Computed values

binary-encounter-Bethe (BEB) theory on G0W0 levels//ωB97X-D3(BJ) gives gaseous TaF5(C2H4) (name: (ethylene)pentafluorotantalum) (remark: not checked against measurements) an electron-impact TICS at 200 eV of 12.9 Å², an electron-impact TICS at 500 eV of 8.32 Å² and an electron-impact TICS at 1000 eV of 5.25 Å².
rev-vdW-DF2 predicts that the reaction MoH2Cp2* + O* → MoH2(cyclo[CCHCHCHCH])(Cp)* + OH* on Mo(111) (remark: further bonds break past the saddle) has a net charge on the adsorbate at the saddle point (Bader partitioning) of -2.90 e.